HSE06@PBE run on InTe, sheet finished: valence band maximum below the vacuum level = 5.8 eV
DFT (PBEsol) run on Ge2CO2, 2D slab finished: valence band maximum below the vacuum level = 7.5 eV
RPBE run on MgPbO2, sheet, -1.5% biaxial strain in its plane (remark: doubtful) finished: valence band maximum below the vacuum level = 4.0 eV
DFT (PBE) run on germanium selenide, 2D slab, on the lattice of GeS (remark: doubtful: it relaxed to a cell whose proportions differ from the given one's by over 8%) finished: valence band maximum below the vacuum level = 4.1 eV
DFT (PBEsol) run on tungsten ditelluride, 2D slab, -0.5% biaxial strain in its plane finished: valence band maximum below the vacuum level = 4.7 eV
DFT (r2SCAN) run on lead selenide, 2D slab, -1.2% biaxial strain in its plane finished: valence band maximum below the vacuum level = 4.5 eV
DFT (PBE) run on Al6Te3SeS2, 2D slab (remark: doubtful) finished: valence band maximum below the vacuum level = 5.4 eV
hybrid DFT (HSE06) run on Sb2Se2Te, 2D slab, +1.5% biaxial strain in its plane (remark: doubtful) finished: valence band maximum below the vacuum level = 6.0 eV
revPBE run on ordered Sn0.5Ge0.5S2, 2D slab finished: valence band maximum below the vacuum level = 6.5 eV
HSE06+D3(BJ)-ATM run on indium monosulfide, 2D slab, +3.2% uniaxial strain in its plane, at right angles to a shortest lattice vector finished: valence band maximum below the vacuum level = 6.9 eV
PW91 run on Ge2MoCrTe6, sheet, +0.5% uniaxial strain in its plane, at right angles to a shortest lattice vector finished: valence band maximum below the vacuum level = 5.1 eV
DFT (PBEsol) run on gallium telluride, 2D slab, -2% biaxial strain in its plane finished: valence band maximum below the vacuum level = 5.2 eV